DFT results

According to PBEsol, tetragonal WSi2 (remark: doubtful: it includes the strain energy of another functional's geometry) has a ΔH_f of -0.44 eV per atom. Measurements on it find a formation enthalpy of -92 kJ/mol, or -0.318 eV/atom (MoSi2-type, C11b, 298 K). At the PET-OMat-S (machine-learned potential) level, TaNbP2 [#8] shows a ΔH_f of -0.95 eV per atom.